DFT results

Compound, Space group, Method, Result
GdPoI, Pmmn, r2SCAN+rVV10, principal component of the electric field gradient at the iodine site -14.1 ×10²¹ V/m²; η_Q(I) 0.20; magnitude of the I quadrupole coupling constant 235 MHz; highest ν_NQR(I) 70.0 MHz
Na₂Ni₂USe₄, P1̄, r²SCAN, principal component of the electric field gradient at the sodium site -0.31 ×10²¹ V/m²; η_Q(Na) 0.97; magnitude of the Na quadrupole coupling constant 0.768 MHz; highest ν_NQR(Na) 0.440 MHz; principal component of the electric field gradient at the nickel site -5.96 ×10²¹ V/m²; η_Q(Ni) 0.69
Tl₂ScInI₆, R3, r2SCAN+rVV10, principal component of the electric field gradient at the scandium site 0.085 ×10²¹ V/m²; η_Q(Sc) 0.00; magnitude of the Sc quadrupole coupling constant 0.455 MHz; highest ν_NQR(Sc) 0.097 MHz; principal component of the electric field gradient at the indium site 1.76 ×10²¹ V/m²; η_Q(In) 0.00
CaZnOS, Pca21, r²SCAN, principal component of the electric field gradient at the calcium site -2.37 ×10²¹ V/m²; η_Q(Ca) 0.80; magnitude of the Ca quadrupole coupling constant 2.34 MHz; highest ν_NQR(Ca) 0.467 MHz; principal component of the electric field gradient at the zinc site 5.59 ×10²¹ V/m²; η_Q(Zn) 0.29
Lu₃CuO₆, P1̄, r²SCAN, principal component of the electric field gradient at the copper site -12.6 ×10²¹ V/m²; η_Q(Cu) 0.14; magnitude of the Cu quadrupole coupling constant 66.8 MHz; highest ν_NQR(Cu) 33.5 MHz
ScHf₃, Pmmn, r²SCAN, principal component of the electric field gradient at the scandium site 2.11 ×10²¹ V/m²; η_Q(Sc) 0.14; magnitude of the Sc quadrupole coupling constant 11.2 MHz; highest ν_NQR(Sc) 2.40 MHz
Y₂Rh₅Al₂Sn, P4/mbm, r²SCAN, principal component of the electric field gradient at the yttrium site -5.99 ×10²¹ V/m²; η_Q(Y) 0.42; principal component of the electric field gradient at the aluminum site -1.53 ×10²¹ V/m²; η_Q(Al) 0.06; magnitude of the Al quadrupole coupling constant 5.43 MHz; highest ν_NQR(Al) 1.63 MHz
YMgNi₁₀, Pmmm, r²SCAN, principal component of the electric field gradient at the yttrium site 6.35 ×10²¹ V/m²; η_Q(Y) 0.12; principal component of the electric field gradient at the magnesium site 1.75 ×10²¹ V/m²; η_Q(Mg) 0.06; magnitude of the Mg quadrupole coupling constant 8.42 MHz; highest ν_NQR(Mg) 2.52 MHz